Calculated properties

Calculations on Pt2AgB [R3m] with PET-MAD-S 1.6 (machine-learned potential) yield a C11 of 126.1 GPa, a C12 of 117.3 GPa, a C13 of 125.3 GPa, a C33 of 161.6 GPa and a C44 of 36.64 GPa.
With MACE-MPA-0 (machine-learned potential), we obtain for LaB8 [P6/mmm, #191] (remark: doubtful: the cell is unstable against strain in DFT) a C11 of 119.0 GPa, a C12 of 136.4 GPa, a C13 of 0.92 GPa, a C33 of 51.95 GPa and a C44 of -28.56 GPa.
With EAM (force field), we obtain for Zr2AgAl2 [P4/mbm, #127] (remark: doubtful: it relaxed to a cell whose proportions differ from the given one's by over 8%) a C11 of 88.67 GPa, a C12 of 94.46 GPa, a C13 of 98.24 GPa, a C33 of 113.9 GPa and a C44 of 40.86 GPa.
With DFT-PBEsol, we obtain for CaCo2N2 [I4/mcm, #140] (remark: doubtful: the cell is unstable against strain in DFT) a C11 of 134.2 GPa, a C12 of 493.9 GPa, a C13 of 26.82 GPa, a C33 of 82.91 GPa and a C44 of -2.09 GPa.
Calculations on TiRhCu [I4mm, #107] with DFT-PBEsol (remark: doubtful: the cell is unstable against strain in DFT) yield a C11 of 203.3 GPa, a C12 of 220.3 GPa, a C13 of 144.1 GPa, a C33 of 290.8 GPa and a C44 of 85.79 GPa.
With PET-OMAD-S (machine-learned potential), we obtain for La4ZnAl2 [R-3m, #166] a C11 of 48.13 GPa, a C12 of 49.56 GPa, a C13 of 26.34 GPa, a C33 of 67.26 GPa and a C44 of -2.62 GPa.
Calculations on LuCuIn [P-62m] with DFT-PBEsol (remark: doubtful: the cell is unstable against strain in DFT) yield a C11 of 144.6 GPa, a C12 of 36.34 GPa, a C13 of 99.84 GPa, a C33 of 63.52 GPa and a C44 of 74.41 GPa.
Calculations on hexagonal SrNiO3 with PET-OMAD-S (machine-learned potential) (remark: doubtful: the cell is unstable against strain in DFT) yield a C11 of 174.2 GPa, a C12 of 64.18 GPa, a C13 of 39.33 GPa, a C33 of 252.4 GPa and a C44 of -18.35 GPa.
With PET-OMat-S (machine-learned potential), we obtain for ScTaGa [P4/nmm] a C11 of 131.7 GPa, a C12 of 142.6 GPa, a C13 of 39.82 GPa, a C33 of 199.7 GPa and a C44 of 39.18 GPa.
Calculations on Mg2Pd4In3 [P-3m1, #164] with SevenNet-0 (machine-learned potential) yield a C11 of 125.1 GPa, a C12 of 95.93 GPa, a C13 of 72.11 GPa, a C33 of 130.1 GPa and a C44 of 3.82 GPa.
Calculations on Ba2TiMnSe6 [P-3m1, #164] with SevenNet-0 (machine-learned potential) (remark: not the ground state) yield a C11 of 43.68 GPa, a C12 of 27.92 GPa, a C13 of 20.26 GPa, a C33 of 48.52 GPa and a C44 of -1.96 GPa.
Calculations on FeZn2Ga6 [P-62m, #189] with PET-OMat-S (machine-learned potential) yield a C11 of 87.18 GPa, a C12 of 69.46 GPa, a C13 of 42.53 GPa, a C33 of 77.34 GPa, a C44 of -2.69 GPa and a max. Γ phonon freq. (computed cell) of 223.4 cm^-1.
With DFT-PBEsol, we obtain for ZrAu2Ga [Fm-3m, #225] a C11 of 146.7 GPa, a C12 of 147.0 GPa and a C44 of 35.13 GPa.
With PET-OMAD-S (machine-learned potential), we obtain for body-centered cubic Ag a C11 of 107.6 GPa, a C12 of 116.0 GPa and a C44 of 67.19 GPa.
With Hartree-Fock, we obtain for NaAg3ZrS4 [P-43m, #215] a C11 of 35.76 GPa, a C12 of 5.99 GPa, a C44 of -16.60 GPa and a max. Γ phonon freq. (computed cell) of 375.2 cm^-1.
With SevenNet-l3i5 (machine-learned potential), we obtain for CoCu6Al [R-3m] a C11 of 229.9 GPa, a C12 of 115.6 GPa, a C13 of 82.29 GPa, a C33 of 251.0 GPa and a C44 of 25.43 GPa.
With DFT-PBEsol, we obtain for BaCdBiF [P4/nmm, #129] (remark: doubtful: the cell is unstable against strain in DFT) a C11 of 88.98 GPa, a C12 of 20.36 GPa, a C13 of 29.83 GPa, a C33 of 43.24 GPa and a C44 of -53.89 GPa.
With MACE-MPA-0 (machine-learned potential), we obtain for Nb4Ru5Zn [P4/mmm, #123] a C11 of 216.7 GPa, a C12 of 222.2 GPa, a C13 of 171.9 GPa, a C33 of 270.2 GPa and a C44 of 61.29 GPa.
With DFT (r2SCAN), we obtain for VIrCuGa [F-43m] (remark: doubtful: the cell is unstable against strain in DFT) a C11 of 207.7 GPa, a C12 of 221.8 GPa and a C44 of 103.1 GPa.
Calculations on HfAuAg [P4/mmm, #123] with MACE-MPA-0 (machine-learned potential) yield a C11 of 129.4 GPa, a C12 of 142.5 GPa, a C13 of 114.1 GPa, a C33 of 277.4 GPa and a C44 of 49.72 GPa.
Calculations on NaLiTeF6 [P312, #149] with SevenNet-l3i5 (machine-learned potential) (remark: doubtful: the cell is unstable against strain in DFT) yield a C11 of 46.78 GPa, a C12 of 38.93 GPa, a C13 of 17.76 GPa, a C33 of 37.75 GPa and a C44 of -12.07 GPa.
Calculations on Zr2MoGe2 [P4/mbm, #127] with DFT (r2SCAN) (remark: doubtful) yield a C11 of 202.4 GPa and a C12 of 206.5 GPa.
With N12, we obtain for Ca2PdO4 [Fd-3m, #227] (remark: doubtful: the cell is unstable against strain in DFT) a C11 of -402.1 GPa, a C12 of 370.1 GPa and a C44 of 28.82 GPa.
Calculations on Sr2RhGa6 [P-3m1, #164] with PET-MAD-S 1.6 (machine-learned potential) yield a C11 of 49.07 GPa, a C12 of 54.80 GPa, a C13 of 47.56 GPa, a C33 of 95.97 GPa and a C44 of 28.50 GPa.